monoclinic As1 S6 Ta3 (P21/m, #11); r2SCAN+D3(BJ) (remark: doubtful: it includes the strain energy of another functional's geometry); E_form -0.8 eV per atom
Cs2ZnSi (Cmcm); HSE (remark: doubtful: it includes the strain energy of another functional's geometry); E_form 0.0 eV per atom
rhombohedral Al2 As1 In4 P3 Sb2 (R3, #146); GGA-PBEsol (remark: doubtful: it includes the strain energy of another functional's geometry); E_form -0.2 eV per atom
tetragonal As1 Ga1 Ni5 (P4/mmm, #123); SevenNet-0 (machine-learned potential); E_form -0.3 eV per atom